1. Al4Fe2IrRh [P4/mmm, No. 123], same cell size and shape as Ti4Fe2IrRh: N12 total magnetic moment per atom 0.0 μB/atom
2. Cr2CoGe [F-43m, No. 216]: WC (remark: doubtful) total magnetic moment per atom 0.3 μB/atom
3. BaVO2H [P4/mmm, No. 123]: HSE total magnetic moment per atom 0.4 μB/atom
4. VMnFeMg [P42/mmc, No. 131]: DFT-LDA (remark: doubtful) total magnetic moment per atom 0.7 μB/atom
5. Ti2Fe2Ir2SnAl [P-4m2, No. 115], -2% [110] uniaxial strain: GGA-PBEsol total magnetic moment per atom 0.1 μB/atom
6. Fe3N (triiron nitride) [P-6m2, No. 187]: r²SCAN total magnetic moment per atom 1.7 μB/atom [experiment: Fe3N (ε, P6322): saturation moment per atom 1.49 μB (298 K)]
7. IrMn [P4/mmm, No. 123]: HSE total magnetic moment per atom 0.1 μB/atom
8. ScNb4Fe5 [P4/mmm]: vdW-DF total magnetic moment per atom 0.3 μB/atom
9. ZrMn2Al5 [I4/mmm, No. 139]: GGA-PBEsol total magnetic moment per atom 0.0 μB/atom
10. V2Sn3Se10 [P-3m1, No. 164], pressure: 8 GPa: rVV10 total magnetic moment per atom 0.2 μB/atom
11. FeMnPtPd2Ni3 [Pm, No. 6], pressure: 4.5 GPa: HSE (remark: doubtful: the cell isn't fully relaxed) total magnetic moment per atom 1.4 μB/atom
12. C15 ZrFe2 [Fd-3m, No. 227], (001) plane strained biaxially by -1.5%: DFT-LDA total magnetic moment per atom 0.9 μB/atom [experiment: unstrained ZrFe2 (MgCu2 type, Fd-3m): saturation moment per atom 1.03 μB]
13. H6NiO3F3 [R3m, No. 160]: GGA-PBEsol total magnetic moment per atom 0.1 μB/atom
14. Fr2CuCl5 [P4/mmm], +1.5% biaxial strain in the (001) plane: GGA-PBEsol (remark: doubtful: the k-mesh, or the interpolation on it, may be too coarse) total magnetic moment per atom 0.1 μB/atom
15. Cr2Ga2SeS5 [Cm], spins alternating (001) planes: HSE total magnetic moment per atom 0.0 μB/atom
16. MgV2ZrO6 [R3, No. 146], magnetic moments reversed on every other (0001) plane: HSE total magnetic moment per atom 0.0 μB/atom